{"formula": "RbLiMg₃O₄", "sg": "Cm, no. 8", "xc": "HSE06", "average Rb-site bond length (2 nearest neighbors) [angstrom]": 2.882}